When the K₂CdSnS₄ (001) surface [I4̄2m, No. 121] (10.1 Å thick film) is calculated with optB88-vdW (remark: doubtful: it includes the strain energy of another functional's geometry), the surface formation energy is 0.90 J/m^2.

We ran r2SCAN on the PtCu₂ (101̄0) surface [P3̄m1, No. 164] (11.6 Å thick film) and found that its surface formation energy is 1.85 J/m^2.

We ran HSEsol on the SrFeB (100) surface [P4/nmm, No. 129] (3.7 Å thick film) (remark: doubtful: it includes the strain energy of another functional's geometry) and found that its surface formation energy is 1.32 J/m^2.

When the SrAu₃ (112̄0) surface [R3̄m, No. 166] (9.3 Å thick film) is calculated with PET-OMat-S (machine-learned potential), the surface formation energy is 0.66 J/m^2.

We ran r2SCAN on the (110) surface of HfZr2CN2 [I4/mmm] (9.1 Å film) and found that its surface formation energy is 1.62 J/m^2.

We ran LDA on the Bi₃AsSe₃ (010) surface [P2₁/m, No. 11] (10.5 Å thick film) (remark: doubtful: it includes the strain energy of another functional's geometry) and found that its surface formation energy is 0.62 J/m^2.

We ran r2SCAN on the Fe₃Ge (110) surface [Fm3̄m, No. 225] (8.0 Å thick film) (remark: doubtful: it includes the strain energy of another functional's geometry) and found that its surface formation energy is 1.69 J/m^2.

When the Ti₃Ru₃Ni₂Al₂ (010) surface [Amm2, No. 38] (4.1 Å thick film) is calculated with PET-OMat-S (machine-learned potential), the surface formation energy is 2.01 J/m^2.

We ran PBEsol on the KAt (110) surface [Fm3̄m, No. 225] (12.7 Å thick film) and found that its surface formation energy is 0.18 J/m^2.

We ran PBEsol on the (110) surface of Zr5Fe4Co [P4/mmm] (8.8 Å film) and found that its surface formation energy is 2.09 J/m^2.

When the BaGaAl (112̄0) surface [P6̄m2, No. 187] (13.3 Å thick film) is calculated with PBEsol+D3(BJ) (remark: doubtful: it includes the strain energy of another functional's geometry), the surface formation energy is 1.11 J/m^2.

We ran HSE06 on the La₂RhSn₄ (010) surface [Amm2, No. 38] (11.5 Å thick film) (remark: doubtful: it includes the strain energy of another functional's geometry) and found that its surface formation energy is 1.15 J/m^2.